Computed values

WC gives HfZr₂In [Fm-3m, #225] a density of states within about 0.2 eV of the Fermi level of 1.440 states/eV per atom and a mean Fermi velocity of 2.310 10⁵ m/s.
GGA-PBE predicts that CoPdNi₂Ge₄ [Pm, #6] (biaxially strained by -1.2% in the (001) plane) has a density of states within about 0.2 eV of the Fermi level of 0.334 states/eV per atom.
r²SCAN predicts that ordered Hf₀.₅Ti₀.₅Si₀.₅Ge₀.₅ [Pmm2, #25] has a density of states within about 0.2 eV of the Fermi level of 0.411 states/eV per atom.
TPSS gives LaZr3Si4 [Pm] a density of states within about 0.2 eV of the Fermi level of 0.436 states/eV per atom.
WC predicts that Co₂AgPd [P2/m, #10] has a density of states within about 0.2 eV of the Fermi level of 1.171 states/eV per atom, a mean Fermi velocity of 2.817 10⁵ m/s, a spin polarisation near the Fermi level of -74.33 % and a largest spin moment on one atom of 1.808 μB.
r²SCAN+rVV10 predicts that Ni₅Al₃ [Cmmm, #65] (remark: doubtful: the k-mesh, or the interpolation on it, may be too coarse) has a density of states within about 0.2 eV of the Fermi level of 0.457 states/eV per atom.
LDA+SOC predicts that actinium dihydride (AcH₂) [Fm-3m, #225] ([111] axis strained by -2.25%, remaining dimensions unchanged) has a density of states within about 0.2 eV of the Fermi level of 0.298 states/eV per atom, a mean Fermi velocity of 5.700 10⁵ m/s, an energy relative to the unstrained cell of 3.237 meV/atom and a uniaxial stress, positive in tension of -2.836 GPa.
r²SCAN predicts that PtNiSi [P6₃/mmc, #194] has a density of states within about 0.2 eV of the Fermi level of 0.514 states/eV per atom.
r²SCAN gives HfTiSe4 [Cmmm] (+4.5% uniaxial strain along [100]) a density of states within about 0.2 eV of the Fermi level of 0.059 states/eV per atom, an energy relative to the unstrained cell of 19.80 meV/atom and a uniaxial stress, positive in tension of 5.578 GPa.
GGA-PBEsol predicts that nickel disilicide (NiSi₂) [Fm-3m, #225] (at 4 gigapascals) has a density of states within about 0.2 eV of the Fermi level of 0.295 states/eV per atom and a mean Fermi velocity of 6.422 10⁵ m/s.
rVV10 gives MoPtS₃Se [Pm, #6] a density of states within about 0.2 eV of the Fermi level of 0.288 states/eV per atom and a largest spin moment on one atom of 0.101 μB.
GGA-PBEsol predicts that VMo3N4 [P-3m1] (-1% biaxial strain in the (0001) plane) has a density of states within about 0.2 eV of the Fermi level of 0.403 states/eV per atom, an energy relative to the unstrained cell of 4.758 meV/atom and a mean in-plane stress, positive in tension of -7.817 GPa.
revTPSS gives WMoGeSi3 [P4mm] (+2% biaxial strain in the (001) plane, other dimensions held) a density of states within about 0.2 eV of the Fermi level of 0.105 states/eV per atom.
GGA-PBE predicts that FeCoNi₂ [I-4m2, #119] has a density of states within about 0.2 eV of the Fermi level of 1.061 states/eV per atom, a mean Fermi velocity of 2.476 10⁵ m/s, a spin polarisation near the Fermi level of -69.20 %, a largest spin moment on one atom of 2.679 μB, a Drude plasma energy (mean over directions) of 5.774 eV and a Drude plasma energy (in the basal plane) of 5.748 eV.
r²SCAN gives ordered Ta₀.₂Nb₀.₈N [P-6m2, #187] (biaxially strained by -2.4% in the (11-20) plane) a density of states within about 0.2 eV of the Fermi level of 0.070 states/eV per atom and a mean in-plane stress, positive in tension of -19.36 GPa.
LDA gives ordered Mo₃Ga₀.₅Al₀.₅ [Pm-3, #200] a density of states within about 0.2 eV of the Fermi level of 0.441 states/eV per atom.